Calculated properties

r²SCAN gives the Hf_Si-C_Si complex in β-Si3N4 (total magnetic moment 0 μB for q = -2 and 1 μB for q = -3) (remark: it has rearranged away from the named sites; such energies were too low in their lab check) a vertical luminescence energy for conduction-band electron capture, initial defect charge -2 of 0.20 eV, an E_opt (vertical), electron photoionization to the conduction band from charge -3 of 1.87 eV, an Eem for hole capture at q = -3 (vertical, if radiative) of 3.12 eV and a vertical absorption energy for exciting a valence band electron to the defect at charge -2 of 4.78 eV.
r²SCAN predicts that the H_i-Ti_Hf complex in monoclinic HfO2 (net spin moment: 0 μB for charge -1, 1 μB for charge -2, metastable defect configuration for charge -1) (remark: one charge is never the lowest (negative U); the pair isn't bound at some charges; the host also self-traps holes; such energies were too low in their lab check) has an Eem for hole capture at q = -2 (vertical, if radiative) of 2.57 eV and a vertical absorption energy for exciting a valence band electron to the defect at charge -1 of 4.42 eV.
HSE06 predicts that P on O's site in beta-Ga2O3 (space group C2/m) (on the O site with 4 Ga neighbours at a mean 2.01 Å, net spin 1 μB at charge +4 and 0 μB at charge +3) (remark: it has rearranged away from the named sites; one charge is never the lowest (negative U); the same atoms are lower as another defect; an unsure charge correction; the host also self-traps holes; such energies were too low in their lab check) has an Eem for hole capture at q = +3 (vertical, if radiative) of 0.27 eV and a vertical absorption energy for exciting a valence band electron to the defect at charge +4 of 3.46 eV.
HISS predicts that Rh on In's site in zinc-blende InP (space group F-43m) (net spin 1 μB at charge +1 and 2 μB at charge 0) (remark: the spin is unsure; such values missed their lab check) has a vertical luminescence energy for conduction-band electron capture, initial defect charge +1 of 1.00 eV, an E_opt (vertical), electron photoionization to the conduction band from charge 0 of 1.45 eV, an Eem for hole capture at q = 0 (vertical, if radiative) of 0.28 eV and a vertical absorption energy for exciting a valence band electron to the defect at charge +1 of 0.72 eV.
r²SCAN gives Ni on La's site in hexagonal La2O3 (space group P-3m1) (net spin 4 μB at charge +1 and 3 μB at charge 0) (remark: the same atoms are lower as another defect; such energies were too low in their lab check) a vertical luminescence energy for conduction-band electron capture, initial defect charge +1 of 3.35 eV.
DD-r2SCAN predicts that the Te_Si-Bi_Si complex in diamond cubic Si (total magnetic moment 0 μB for q = +3 and 1 μB for q = +2) (remark: one charge is never the lowest (negative U); the pair isn't bound at some charges; such values missed their lab check) has a vertical luminescence energy for conduction-band electron capture, initial defect charge +3 of 0.93 eV and a vertical absorption energy for exciting a valence band electron to the defect at charge +3 of 0.21 eV.
HISS gives Ta_i in α-Al2O3 (net spin moment: 2 μB for charge -1, 1 μB for charge -2, metastable defect configuration for charge -2) (remark: one charge is never the lowest (negative U); the spin is unsure; such values missed their lab check) a vertical luminescence energy for conduction-band electron capture, initial defect charge -1 of 0.44 eV, an E_opt (vertical), electron photoionization to the conduction band from charge -2 of 2.78 eV, an Eem for hole capture at q = -2 (vertical, if radiative) of 6.66 eV and a vertical absorption energy for exciting a valence band electron to the defect at charge -1 of 9.00 eV.
HSE06 gives the v_C-Sn_C complex in diamond (C) (total magnetic moment 2 μB for q = 0 and 1 μB for q = -1) (remark: such energies were too low in their lab check) a vertical luminescence energy for conduction-band electron capture, initial defect charge 0 of 2.97 eV, an E_opt (vertical), electron photoionization to the conduction band from charge -1 of 3.05 eV, an Eem for hole capture at q = -1 (vertical, if radiative) of 2.24 eV and a vertical absorption energy for exciting a valence band electron to the defect at charge 0 of 2.32 eV.
r²SCAN predicts that Co_Si in beta-SiC (net spin moment: 3 μB for charge 0, 4 μB for charge -1, metastable defect configuration for charge 0) (remark: a lower electronic state was found; the spin is unsure; such energies were too low in their lab check) has a vertical luminescence energy for conduction-band electron capture, initial defect charge 0 of 0.45 eV, an E_opt (vertical), electron photoionization to the conduction band from charge -1 of 1.09 eV, an Eem for hole capture at q = -1 (vertical, if radiative) of 0.63 eV and a vertical absorption energy for exciting a valence band electron to the defect at charge 0 of 1.28 eV.
DD-r2SCAN gives C on O's site in HfZrO4 (space group Pc) (on the O site with 2 Hf + 2 Zr neighbours at a mean 2.19 Å, net spin 1 μB at charge +3 and 0 μB at charge +2) (remark: it has rearranged away from the named sites; such values missed their lab check) a vertical luminescence energy for conduction-band electron capture, initial defect charge +3 of 1.83 eV and an E_opt (vertical), electron photoionization to the conduction band from charge +2 of 4.15 eV.
HISS gives Mn_Al in rhombohedral AlLaO3 (space group R-3c) (total magnetic moment 3 μB for q = +1 and 4 μB for q = 0) (remark: a lower electronic state was found; such values missed their lab check) a vertical luminescence energy for conduction-band electron capture, initial defect charge +1 of 1.87 eV, an E_opt (vertical), electron photoionization to the conduction band from charge 0 of 4.86 eV, an Eem for hole capture at q = 0 (vertical, if radiative) of 1.30 eV and a vertical absorption energy for exciting a valence band electron to the defect at charge +1 of 4.29 eV.
HISS gives Pd_Al in wurtzite AlN (total magnetic moment 2 μB for q = -1 and 1 μB for q = -2) (remark: such values missed their lab check) a vertical luminescence energy for conduction-band electron capture, initial defect charge -1 of 2.00 eV, an E_opt (vertical), electron photoionization to the conduction band from charge -2 of 3.40 eV, an Eem for hole capture at q = -2 (vertical, if radiative) of 3.22 eV and a vertical absorption energy for exciting a valence band electron to the defect at charge -1 of 4.62 eV.
HSE06 predicts that a vanadium atom occupying an Y lattice site in C-type Y2O3 (6-fold O-coordinated Y site, mean distance 2.28 Å, total magnetic moment 0 μB for q = +2 and 1 μB for q = +1) (remark: such energies were too low in their lab check) has a vertical luminescence energy for conduction-band electron capture, initial defect charge +2 of 2.24 eV and an E_opt (vertical), electron photoionization to the conduction band from charge +1 of 4.96 eV.
HSE06 gives Au_Mg in MgO (space group Fm-3m) (total magnetic moment 2 μB for q = +1 and 1 μB for q = 0) (remark: the spin is unsure; such energies were too low in their lab check) a vertical luminescence energy for conduction-band electron capture, initial defect charge +1 of 2.78 eV, an E_opt (vertical), electron photoionization to the conduction band from charge 0 of 5.38 eV, an Eem for hole capture at q = 0 (vertical, if radiative) of 1.16 eV and a vertical absorption energy for exciting a valence band electron to the defect at charge +1 of 3.76 eV.